At the LDA level, an atomically thin sheet of SSeSi (remark: doubtful) shows a CBM depth below vacuum of 5.43 eV.